Computed values

an adlayer of atomic Si on Si/Ti-terminated C54-TiSi2(131) (axes a < b < c) (A = 1.11 nm²) was studied in rev-vdW-DF2 (remark: not checked against measurements; the surface itself rearranges; at best metastable in rev-vdW-DF2), where its adsorbate formation energy averaged over the layer, 18.1 nm⁻², with chemical potentials set by SiH4(g) and H2(g) equals -0.08 eV. Within DFT (PBEsol), Cl at the bcc Mo Σ3(110) twist grain boundary (one impurity atom per 0.84 nm²) (remark: only its sign in r2SCAN was checked against measurements) is found to have a change in Griffith work of interfacial separation per solute atom (Rice-Wang, negative if embrittling), solute kept at the site where cleavage finds it of -3.92 eV.